Simulation summary

TeO₃ (R3̄c, #167) | HSE06 | HSE06 Fermi surface complexity factor for electrons: 1 | minimum eigenvalue of the electron effective mass tensor at the HSE06 level: 0.43 m0 | maximum eigenvalue of the electron effective mass tensor at the HSE06 level: 0.57 m0 | assured Fermi surface complexity factor for electrons from HSE06: 1 | assured electron DOS mass mde calculated with the HSE06 hybrid functional: 0.50 m0 | HSE06 minimum same-k energy spacing from the lowest conduction band to the next near the conduction band minimum (up to 5 eV): 4.76 eV
PbHg3CdZn4Sn3O16 (P2) | HSE06 | HSE06 Fermi surface complexity factor for electrons: 1 | minimum eigenvalue of the electron effective mass tensor at the HSE06 level: 0.20 m0 | maximum eigenvalue of the electron effective mass tensor at the HSE06 level: 0.23 m0 | smallest HSE06-calculated vertical energy difference between the electron band and the next band near the CB edge: 2.55 eV | assured Fermi surface complexity factor for electrons from HSE06: 1 | assured electron DOS mass mde calculated with the HSE06 hybrid functional: 0.21 m0